Task: estimate the HSE06 result for Cu at the Mg position in MgO [Fm3̄m] (charge 0, spin 1/2, about D4h symmetry, nucleus: Mg with 6 O at 2.09 to 2.17 Å, 4.2 Å from the atom with the most spin, mean of 2 alike) (remark: the isotropic part lacks core polarization).
Answer: magnesium-25 hyperfine interaction along the principal axis of weakest coupling -1.12 MHz, ²⁵Mg principal hyperfine coupling constant of intermediate magnitude -1.12 MHz and ²⁵Mg HFC principal component Aii (largest in magnitude) -1.87 MHz